First-principles data

Q: What does ωB97M-V//ωB97X-D3(BJ) give for gaseous HfCp2(OH) (name: bis(cyclopentadienyl)(hydroxo)hafnium) (remark: more diffuse functions might bind the anion more; the ion is at best metastable)?
A: The contribution of hafnium 5d atomic orbitals to the molecular orbital holding the excess electron in the relaxed anion is 55 %, the contribution of carbon 2p atomic orbitals to the molecular orbital holding the excess electron in the relaxed anion is 26 %, the contribution of hafnium 6s atomic orbitals to the molecular orbital holding the excess electron in the relaxed anion is 13 % and the √⟨r²⟩ of the excess-electron orbital at the anion's equilibrium structure is 2.2 Å.

Q: What does ωB97M-V//ωB97X-D3(BJ) give for gaseous HfCl2(OMe) (name: dichloro(methoxo)hafnium)?
A: The contribution of hafnium 5d atomic orbitals to the molecular orbital holding the excess electron in the relaxed anion is 47 %, the contribution of hafnium 6s atomic orbitals to the molecular orbital holding the excess electron in the relaxed anion is 45 %, the fraction of the excess-electron orbital not spanned by the occupied free-atom shells at the anion equilibrium geometry is 7 % and the √⟨r²⟩ of the excess-electron orbital at the anion's equilibrium structure is 2.1 Å.

Task: estimate the ωB97M-V//ωB97X-D3(BJ) result for gaseous HfCl4(PMe3) (name: tetrachloro(trimethylphosphine)hafnium).
Answer: contribution of hafnium 5d atomic orbitals to the molecular orbital holding the excess electron in the relaxed anion 63 %, contribution of chlorine 3p atomic orbitals to the molecular orbital holding the excess electron in the relaxed anion 11 %, contribution of hafnium 6s atomic orbitals to the molecular orbital holding the excess electron in the relaxed anion 8 %, fraction of the excess-electron orbital not spanned by the occupied free-atom shells at the anion equilibrium geometry 12 % and √⟨r²⟩ of the excess-electron orbital at the anion's equilibrium structure 1.9 Å

Task: estimate the ωB97M-V//ωB97X-D3(BJ) result for gaseous HfCl2(NMe2)2 (name: dichlorobis(dimethylamido)hafnium).
Answer: contribution of hafnium 5d atomic orbitals to the molecular orbital holding the excess electron in the relaxed anion 67 %, contribution of hafnium 6s atomic orbitals to the molecular orbital holding the excess electron in the relaxed anion 18 %, contribution of chlorine 3p atomic orbitals to the molecular orbital holding the excess electron in the relaxed anion 5 %, fraction of the excess-electron orbital not spanned by the occupied free-atom shells at the anion equilibrium geometry 6 % and √⟨r²⟩ of the excess-electron orbital at the anion's equilibrium structure 1.9 Å